First-principles data

## a-GaZnO (Ga:Zn = 1:2), Ga atom (neighbours O at 1.82, 1.89 and 1.90 Å; H at 1.56 Å; nearest metal Zn at 2.83 Å; 1.56 Å from the defect) at interstitial H (charge -1; as H on metal; nearest metals Ga at 1.6 Å, Ga at 2.4 Å, Zn at 3.0 Å, Zn at 3.2 Å and Zn at 3.3 Å)
r2SCAN ΔSCF results
remark: not checked against measurements; a learned potential made the glass; usually not the lowest form at this charge; includes a lasting rearrangement of the glass; without the cell's charged background, about 0.2 eV higher per unit of positive charge
Ga 2p BE shift vs. mean Ga BE of the defect-free film: -0.21 eV

## polar-oriented GaN with SiO2 overlayers, Ga atom (bonded to 2 N at 1.89 to 1.95 Å and 2 O at 1.96 to 2.00 Å; 2.0 Å from the defect's centre; 0.8 Å into the GaN from the interface at the Ga face (0001) of GaN) at an N vacancy (charge +1; 1.3 Å into the GaN from the interface at the Ga face (0001) of GaN) in a stack
r2SCAN ΔSCF on HSE06 geometries results
remark: atoms' shifts narrowly missed their lab check; one small model of the interface; atoms move off their sites
Ga 2p core-level shift relative to the same atom in the defect-free structure: 0.78 eV

## a-InGaO (In:Ga = 1:5), Ga atom (with a share of the trapped electrons; neighbours O at 1.86, 1.91 and 1.96 Å; nearest metal Ga at 2.42 Å; 1.7 Å from the defect) at an O vacancy (charge 0; the missing O was bonded to 3 Ga; nearest metals Ga at 1.7 Å, Ga at 2.2 Å, Ga at 2.2 Å, Ga at 3.4 Å and Ga at 3.5 Å)
LAK ΔSCF on r2SCAN geometries results
remark: not checked against measurements; a learned potential made the glass; includes a lasting rearrangement of the glass
Ga 2p BE shift vs. mean Ga BE of the defect-free film: -0.28 eV

## amorphous Ga-Zn oxide (Ga:Zn = 5:1), Ga atom (with a share of the trapped electrons; neighbours O at 1.88, 1.95 and 1.97 Å; nearest metal Ga at 2.41 Å; 2.88 Å from the defect) at interstitial H (charge -1; as a hydroxyl; nearest metals Ga at 2.5 Å, Zn at 2.5 Å, Ga at 2.6 Å, Ga at 2.7 Å and Ga at 2.9 Å)
LAK ΔSCF on r2SCAN geometries results
remark: not checked against measurements; a learned potential made the glass; metals trap two of the electrons; without the cell's charged background, about 0.2 eV higher per unit of positive charge
Ga 2p BE shift vs. mean Ga BE of the defect-free film: -0.44 eV